Calculated properties

Task: estimate the HSE06-D3(BJ)//r2SCAN+rVV10 result for the etch step (*O)2SiF2 + HF(g) + NH3(g) → (*O)SiF3 + *OH + NH3(g) (HF breaking the Si-O back bond, with NH3 as the proton's relay) on amorphous SiO2 with 4.1 OH per nm² (at a site where one Si atom starts bonded to F at 1.58, F at 1.58, O at 1.59, O at 1.61 Å, 1.45 nm² cell) (remark: not checked against measurements; one patch of a glass that a learned potential made; one site of one small amorphous model; the reference surface relaxed to a lower form; the surface is metastable, as it has a lower form).
Answer: overall reaction energy, separated reactants to separated products -0.27 eV and reaction energy ΔE = E(separated products) − E(separated reactants), best site found -0.48 eV

Task: estimate the rev-vdW-DF2 result for the reaction SiHOCH(CH3)2* → SiOCH(CH3)2* + H* on Si/Ti-terminated C54-TiSi2(131) (axes a < b < c) (remark: not checked against measurements).
Answer: reaction energy with each species adsorbed separately -0.02 eV

Q: What does DD-r2SCAN give for the Ga_Zn–v_Zn pair in zincite (ZnO) (most stable configuration of each charge state) (remark: not checked against measurements)?
A: The Ω_rel at q = 0 is 1.3 Å^3, the rate of change of formation energy with (001) in-plane biaxial tensile strain at charge 0 is -5 meV/%, the minimum ∂E_form/∂ε over orientations, uniaxial tension along [100] with lateral relaxation, charge state 0 is -6 meV/% and the highest slope of formation energy vs. tensile strain among defect orientations, uniaxial stress along [100], charge 0 is 2 meV/%.

Q: What does r2SCAN+rVV10 give for the band of the Si-H stretch of SiH bonded to Ge and two Si (one mode per cell) beside the reacting site before the step Si2H6(g) → Si2H5* + H* (at two bonded surface atoms (bare Ge and bare Ge)) on otherwise H-covered Si(110) (1.3 nm² cell)?
A: The ω_harm is 2129 cm^-1, the anharmonic wavenumber ν̃_anh (Morse approximation) is 2048 cm^-1 and the harmonic frequency with H replaced by D is 1531 cm^-1.

Task: estimate the r2SCAN meta-GGA result for AlAs (F-43m) (under (110)[1-10] shear, all other stress components relaxed).
Answer: strain normal to the shear plane at 1.4% shear strain 0.0 %, strain normal to the shear plane at 3.5% shear strain -0.1 %, strain normal to the shear plane at 7% shear strain -0.3 %, strain normal to the shear plane at 10.5% shear strain -0.7 %, strain normal to the shear plane at 14% shear strain -1.2 % and strain normal to the shear plane at 17.5% shear strain -1.8 %

Task: estimate the GGA-PBEsol result for the band of the O-H stretch of hydrogen-bonded OH bonded to two Hf and Mo (one mode per cell) at the reacting site after the step N-H* + MoO2Cl2 → N-MoO2Cl* + HCl on amine-functionalized monoclinic HfO2(001) (3.8 bridging NH2 per nm², 3.8 bridging OH per nm²) (cell area 1.1 nm²) (remark: not checked against measurements; the product may have lower forms).
Answer: absolute IR intensity A per cell (E-field perpendicular to the surface) 3.3 km/mol

Task: estimate the harmonic transition-state theory on optB88-vdW//rev-vdW-DF2 result for CF2O(ads) → CFO(ads) + F(ads) on the Rh(100) surface (remark: the same calculation in rev-vdW-DF2 missed its lab check on barriers).
Answer: lg(k_fwd/s⁻¹) at 200 °C 12.1, lg(k_fwd/s⁻¹) at 300 °C 12.3, lg(k_fwd/s⁻¹) at 400 °C 12.4, log10 of the backward rate constant in site⁻¹ s⁻¹ at 300 °C and unit coverages 3.6 and log₁₀ of the surface reaction probability per collision from the gas phase at 300 °C 0.0

Q: What does HSE06 ΔSCF give for an O atom (bonded to 1 H at 0.98 Å, 1 Si at 1.67 Å and 1 Hf at 2.39 Å; bonded to the added H; 0.8 Å into the amorphous SiO2 from the interface) at interstitial H (charge +1; 1.7 Å into the amorphous SiO2 from the interface) in a stack of layer of (001)-oriented m-HfO2 with an amorphous SiO2 underlayer (remark: atoms' shifts narrowly missed their lab check; one small model of the interface; includes this model's interface dipole)?
A: The O 1s BE shift vs. the mean BE inside defect-free m-HfO2 is 3.41 eV.

Q: What does RPBE ΔSCF on r2SCAN+rVV10 geometries give for a C atom (in C2H5; bonded to 2 H and C, and to Ir of the surface; one of 2 alike) of reacted GaEt3 (split into C2H5Ga (on Ir) and 2 × C2H5 (on Ir)) on clean Ir(111) surface (adsorbed at an areal density of 0.98/nm²) (remark: not checked against measurements; other products may be lower)?
A: The core-level C 1s binding-energy shift (relative to C bonded to 2 H, C and Ga in gaseous GaEt3, after adding the adsorbate-free surface's work function) is -1.04 eV.

Q: What does HSE06 hybrid DFT give for Ca on Al's site next to a vacancy of O in α-Al2O3 (R-3c) (in its lowest form at each charge) (remark: not checked against measurements)?
A: The lowest of the three principal elastic dipole components, charge +1, Fermi level pinned to the VBM (positive = lattice dilation) is 10.0 eV, the P2 (principal elastic dipole components ordered P1 ≤ P2 ≤ P3, positive = expansive), q = +1, EF = E_VBM is 15.6 eV and the largest principal elastic dipole component, q = +1, Fermi level referenced to and set at the VBM (positive sign for lattice dilation) is 20.6 eV.

Q: What does transition-state theory with Eckart tunneling on ωB97M-V//ωB97X-D3(BJ) give for the gas-phase reaction Ir(hfac)(CO)2 + AlCl3 → IrCl(CO)2 + Al(hfac)Cl2 (hfac: hexafluoroacetylacetonate) (remark: not checked against measurements; overstated, as the saddle lies below the reactants)?
A: The log10 of the bimolecular rate constant in cm³/(molecule·s) at 100 °C (high-pressure limit) is -9.7, the log10 of the bimolecular rate constant in cm³/(molecule·s) at 200 °C (high-pressure limit) is -10.2, the log10 of the bimolecular rate constant in cm³/(molecule·s) at 300 °C (high-pressure limit) is -11.1 and the log10 of the bimolecular rate constant in cm³/(molecule·s) at 400 °C (high-pressure limit) is -11.8.

Task: estimate the DD-PBE0 result for O-site vacancy in 5:1 In:Mg amorphous oxide (cation atomic ratio) (site mean) (remark: a learned potential made the glass; not checked against measurements; only 6 of 24 sites gave a value; in r2SCAN it would probably ionise first at most sites; a larger cell would probably lower r2SCAN's barrier at most sites).
Answer: Ea,min (single vacancy hop, q = 0) 1.60 eV

Q: What does harmonic transition-state theory on optB88-vdW//rev-vdW-DF2 give for Co(PF3)4* → Co(PF3)3* + PF3* on Co(0001) (remark: the same calculation in rev-vdW-DF2 missed its lab check on barriers; a bond is so stretched that an adsorbate may be little more than its pieces; a ligand is bound by another atom than usual)?
A: The log10 of the backward rate constant in site⁻¹ s⁻¹ at 300 °C and unit coverages is -8.7.

Task: estimate the TASK on r2SCAN geometries result for GaSb (F-43m) with Be on 1.56% of the Ga sites (2.7×10²⁰ cm⁻³) (periodic array of neutral dopants, at the undoped r2SCAN+rVV10 lattice, no spin-orbit coupling) (remark: not checked against measurements).
Answer: Fermi velocity relative to that of the undoped band, corrected for supercell zone folding 0.99, unfolded spectral weight at the Fermi wave vector kF 99 %, Be character of the band at the Fermi surface 0.3 % and projected weight of the undoped band on the atom to be replaced, at the Fermi surface 0.3 %

Task: estimate the optB88-vdW//rev-vdW-DF2 result for the reaction TiCpCl3* + SiH3* → TiCpCl2* + SiH3Cl* on Si/Ti-terminated Ti5Si3(0001) (remark: the same calculation in rev-vdW-DF2 missed its lab check; the program warned about an electronic state).
Answer: activation energy relative to the separately adsorbed reactants 2.13 eV

Task: estimate the HSE06 ΔSCF on r2SCAN+rVV10 geometries result for a C atom (in C3H8N; bonded to 3 H and N) of reacted Hf(NEtMe)4 (split into C9H24HfN3 (on Al and N) and C3H8N (on Al)) on bare AlN (10-10) substrate (adsorbed at an areal density of 0.59/nm²) (remark: not checked against measurements; other products may be lower).
Answer: C 1s binding-energy shift relative to gas-phase Hf(NEtMe)4 (C bonded to 3 H and N), averaged over 4 atoms of this kind -0.50 eV

Q: What does r2SCAN meta-GGA give for the C_O–Si_Zr pair in baddeleyite (ZrO2) (most stable configuration of each charge state) (remark: the supercell may bias an open shell's anisotropy; not checked against measurements)?
A: The lowest of the three principal elastic dipole components, charge +3, Fermi level pinned to the VBM (positive = lattice dilation) is -4.2 eV, the P2 (principal elastic dipole components ordered P1 ≤ P2 ≤ P3, positive = expansive), q = +3, EF = E_VBM is -0.3 eV and the largest principal elastic dipole component, q = +3, Fermi level referenced to and set at the VBM (positive sign for lattice dilation) is 6.6 eV.

Task: estimate the CCSD(T) with measured sublimation enthalpies and rev-vdW-DF2's formation energy of the solid result for the reaction Ni(acac)2(g) + 1/3 Si3H8(g) → NiSi(s) + 2 Hacac(g) + 1/3 H2(g) (Hacac: acetylacetone (enol), acac: acetylacetonate).
Answer: reaction enthalpy at 298 K -1.52 eV

Task: estimate the r2SCAN meta-GGA result for the point defect Rh_Hf in ordered Hf0.5Zr0.5O2 (Pc) (N↑ − N↓ equivalent to 0 μB at q = -3 and 1 μB at q = -4, higher-lying local minimum at q = -3) (remark: it has rearranged away from the named sites; one charge is never the lowest (negative U); this method missed its lab check).
Answer: E(−3/−4) - E_VBM 3.81 eV and E_CBM - E(−3/−4) 0.65 eV

Task: estimate the r2SCAN meta-GGA result for a free-standing [2-1-10] nanowire (d = 1.86 nm) of WC (P-6m2) (longitudinal transport at 300 K, one 76-atom W38C38 unit per period, from projections onto atom-centered spheres) (remark: magnetic here, unlike the bulk, perhaps spuriously).
Answer: proportion of the total ballistic conductance G_bal on atoms with reduced coordination 65.0 %

Task: estimate the r2SCAN on r2SCAN+rVV10 geometries result for a surface Cu atom (bonded to 8 Cu, and to C of the adsorbate; 0.1 Å above the adsorbate-free surface's top heavy atom; one of 3 alike) beside the adsorbed product of the step CoCp(CO)2 → Co(C5H5)(CO)* + CO* on bare Cu(100) (coverage 0.99 per nm²) (remark: the product may have lower forms).
Answer: net Bader charge of the copper atom in the ground state 0.11 e, Bader charge on Cu in the core-hole state, including the charge of the hole 0.56 e and peak-to-peak variation of the initial-state copper 2p3/2 shift among like atoms 0.50 eV

Q: What does rev-vdW-DF2 give for the reaction Al(CH3)3* → Al(CH3)2* + CH3* on Al/Ir-terminated IrAl(110) precovered with 7.8 CH3 per nm² (1.02 nm² cell) (remark: this method puts whole depositions too far uphill; an adsorbed state may be short-lived)?
A: The reaction energy with each species adsorbed separately is 1.12 eV.

Q: What does harmonic transition-state theory on RPBE//rev-vdW-DF2 give for the surface step SiH4* + I* → SiH3* + HI* on the Si-terminated TaSi2(10-12) surface carrying 6.5 preadsorbed I per nm² (surface cell area 1.53 nm²) (remark: the surface itself rearranges; an adsorbed state may be short-lived; the barrier may be far too high, as the path may not begin at the reactant's lowest pose; the search may have missed a lower arrangement of the layer)?
A: The log10 k_fwd (s⁻¹ per site, unit coverages) at 200 °C is -7.9, the log10 k_fwd (s⁻¹ per site, unit coverages) at 300 °C is -4.7 and the log10 k_fwd (s⁻¹ per site, unit coverages) at 400 °C is -2.5.

Task: estimate the r2SCAN meta-GGA result for an O atom (bonded to 1 Ga and 3 Zn; 3.41 Å from the defect) at an O vacancy (charge 0; the missing O was bonded to 1 Ga and 3 Zn; nearest metals Ga at 1.5 Å, Zn at 1.6 Å, Zn at 2.7 Å, Zn at 2.8 Å and Zn at 3.1 Å) in amorphous Ga-Zn-O with Ga:Zn = 1:5 (remark: such values missed their lab check; a learned potential made the glass).
Answer: ¹⁷O quadrupolar coupling constant C_Q 1.71 MHz and asymmetry parameter η of the electric field gradient tensor 0.34